Computed values

At the PBEsol level, a (100) slab of TlGaSe2 (space group I4/mcm) (15.9 Å film) shows an ionisation energy of 5.55 eV. At the HSEsol level, a (100) slab of NaLiSeO4 (space group I-4) (13.2 Å film) shows a theoretical Eg (direct) of 5.798 eV. According to LDA, Mo3B4 (space group Immm) (remark: doubtful: it includes the strain energy of another functional's geometry) has an E_form of -0.48 eV atom⁻¹. At the vdW-DF2 level, HfCoZn (space group P21/m) shows a theoretical bandgap of 0.00 eV. According to r²SCAN+D3(BJ), a sheet of WMoSSe3 (space group Pm) (2 layers) has a cleaving energy of 0.47 J/m2. At the PBEsol level, V_As× (site 1 of 2) in Sc2As (space group P-62m) (27-atom cell) shows a DOS near EF (about ±0.4 eV) of 1.235 states/eV per atom. At the HISS level, a two-dimensional structure of GeO shows an electron affinity (EA) of 2.51 eV. According to HSE06, TiSiO4 (space group P-421m) has a theoretical widest DOS gap near the Fermi level EF of 3.399 eV and a theoretical HOMO-LUMO energy gap ΔEHL of 3.399 eV.